DFT results

compound, symmetry, case, theory, remark, A_iso(¹⁷⁷Hf) [MHz], ¹⁷⁷Hf anisotropic hyperfine parameter b (A∥ = a + 2b) [MHz]
HfO2, Pca21, "vacancy of O next to a vacancy of O, charge +1, spin 1/2, on the O site with 3 Hf at a mean 2.10 Å and the O site with 4 Hf at a mean 2.18 Å, about C1 symmetry, nucleus: Hf with 5 O at 2.03 to 2.22 Å, 3.85 Å from the atom with the most spin", HSE06, "hardly checked against measurements for such a metal; the electron may be partly the host's own; the orbital term is left out, and may be large; the isotropic part lacks core polarization", 28.0, 7.76